First-principles data

DD-PBE0 on HSE06 geometries predicts that a nearest-neighbor Zr(Hf)–V(O) pair in monoclinic HfO2 (P2_1/c, No. 14) (charge -1, spin 1/2, on the O site with 4 Hf at a mean 2.20 Å, about C1 symmetry, nucleus: Zr with 6 O at 2.12 to 2.28 Å, part of the defect and with the most spin) has a local spin population from Voronoi analysis of 0.408 electrons.
DD-PBE0 on HSE06 geometries predicts that a nearest-neighbor Se(Si)–F(i) pair in diamond cubic Si (Fd-3m, No. 227) (charge 0, spin 1/2, about Cs symmetry, nucleus: Si with 4 Si at 2.36 to 2.37 Å, 5.83 Å from the atom with the most spin, mean of 6 alike) (remark: probably depends on the cell's size; sensitive to the k-mesh) has a local spin population from Voronoi analysis of 0.006 electrons.
r2SCAN on HSE06 geometries predicts that a nearest-neighbor Sc(Si)–F(i) pair in 4H-SiC (4H polytype, charge +1, spin 1/2, on the quasi-cubic site of Si, about Cs symmetry, nucleus: Si with 4 C at 1.87 to 1.89 Å, 1.87 Å from the atom with the most spin, mean of 2 alike) has a local spin population from Voronoi analysis of -0.003 electrons.
DD-PBE0 on HSE06 geometries gives Pt(In) in ZB InP (charge +1, spin 1, about Cs symmetry, nucleus: P with 1 Pt at 2.35 Å and 3 In at 2.59 to 2.63 Å, 2.35 Å from the atom with the most spin, mean of 2 alike) (remark: the ground state is unsure) a local spin population from Voronoi analysis of 0.197 electrons.
HSE06 gives a nearest-neighbor C(N)–Si(N) pair in beta-Si3N4 (charge -1, spin 1/2, on the N site with 3 Si at a mean 1.73 Å and the N site with 3 Si at a mean 1.73 Å, about C1 symmetry, nucleus: Si with 4 N at 1.69 to 1.74 Å, 3.05 Å from the atom with the most spin) (remark: this charge is never the stable one) a local spin population from Voronoi analysis of 0.011 electrons, a s-orbital spin population in the atom's PAW sphere of 0.005 electrons and a p-projected spin magnetization within the atom's PAW sphere of 0.006 electrons.
HSE06 gives Ir(Al) in alpha-Al2O3 (R-3c, No. 167) (charge +2, spin 1, about C1 symmetry, nucleus: Ir with 6 O at 1.87 to 1.98 Å, part of the defect and with the most spin) a local spin population from Voronoi analysis of 1.224 electrons, a s-orbital spin population in the atom's PAW sphere of 0.074 electrons, a p-projected spin magnetization within the atom's PAW sphere of 0.009 electrons and a N_d↑ − N_d↓ in the atom's PAW sphere of 1.239 electrons.
HSE06 predicts that Ag(Sn) in rutile SnO2 (P4_2/mnm, No. 136) (charge 0, spin 1/2, about C2h symmetry, nucleus: Sn with 6 O at 2.05 to 2.09 Å, 3.71 Å from the atom with the most spin, mean of 2 alike) has a local spin population from Voronoi analysis of 0.000 electrons and a N_d↑ − N_d↓ in the atom's PAW sphere of 0.001 electrons.
HSE06 gives Hf on In's site next to a vacancy of In in InGaZnO4 (P2/m) (Ga and Zn ordered in rows, charge -1, spin 1/2, on the In site with 6 O at a mean 2.19 Å and the In site with 6 O at a mean 2.19 Å, about C1 symmetry, nucleus: In with 6 O at 2.11 to 2.26 Å, 3.99 Å from the atom with the most spin) a local spin population from Voronoi analysis of 0.000 electrons.
PBEsol on HSE06 geometries gives a nearest-neighbor La(Hf)–W(Hf) pair in ordered Hf0.5Zr0.5O2 (Pc, No. 7) (polar orthorhombic phase, Hf and Zr in alternate (001) planes, charge -1, spin 1, about C1 symmetry, nucleus: Hf with 7 O at 2.04 to 2.24 Å, 3.46 Å from the atom with the most spin) a local spin population from Voronoi analysis of 0.006 electrons.
r2SCAN on HSE06 geometries predicts that Hf on La's site next to Sr on La's site in hexagonal La2O3 (P-3m1) (charge +1, spin 1/2, about C1 symmetry, nucleus: La with 8 O at 2.34 to 2.86 Å, 2.81 Å from the atom with the most spin) (remark: a lower, rearranged state exists) has a local spin population from Voronoi analysis of -0.006 electrons.
DD-PBE0 on HSE06 geometries gives Ru(Ge) in diamond-cubic Ge (Fd-3m, No. 227) (at the measured lattice, charge -1, spin 1/2, about C3v symmetry, nucleus: Ge with 4 Ge at 2.45 Å, 6.23 Å from the atom with the most spin, mean of 3 alike) (remark: sensitive to the k-mesh) a local spin population from Voronoi analysis of 0.022 electrons.
PBEsol on HSE06 geometries gives a nearest-neighbor B(Si)–F(O) pair in HfSiO4 (I4_1/amd, No. 141) (charge -1, spin 1/2, about Cs symmetry, nucleus: Hf with 7 O at 2.09 to 2.32 Å and 1 F at 2.18 Å, 3.39 Å from the atom with the most spin) (remark: this charge is never the stable one) a local spin population from Voronoi analysis of 0.025 electrons.
PBEsol on HSE06 geometries predicts that an interstitial vanadium atom in zinc-blende Si0.5Ge0.5 (F-43m, No. 216) (an ordered alloy, charge +2, spin 3/2, about Td symmetry, nucleus: Ge with 4 Si at 2.39 to 2.40 Å, 4.91 Å from the atom with the most spin, mean of 4 alike) has a local spin population from Voronoi analysis of 0.021 electrons.
HSE06 predicts that S on O's site in monoclinic ZrO2 (P21/c) (charge +3, spin 1/2, on the O site with 3 Zr at a mean 2.09 Å, about C1 symmetry, nucleus: S with 1 O at 1.64 Å and 4 Zr at 2.52 to 3.09 Å, part of the defect and with the most spin) (remark: this charge is never the stable one) has a local spin population from Voronoi analysis of 0.541 electrons, a s-orbital spin population in the atom's PAW sphere of 0.026 electrons, a p-projected spin magnetization within the atom's PAW sphere of 0.351 electrons and a N_d↑ − N_d↓ in the atom's PAW sphere of 0.008 electrons.
DD-PBE0 on HSE06 geometries predicts that a nearest-neighbor Hf(Al)–Si(Al) pair in wurtzite AlN (P6_3mc, No. 186) (charge -1, spin 1/2, about Cs symmetry, nucleus: Hf with 5 N at 2.00 to 2.93 Å and 1 Si at 2.58 Å, part of the defect and with the most spin) has a local spin population from Voronoi analysis of 0.367 electrons.
PBEsol on HSE06 geometries predicts that a nearest-neighbor Mg(Ga)–V(P) pair in cubic GaP (charge -1, spin 1/2, about Cs symmetry, nucleus: P with 4 Ga at 2.35 to 2.38 Å, 2.38 Å from the atom with the most spin, mean of 2 alike) has a local spin population from Voronoi analysis of 0.064 electrons.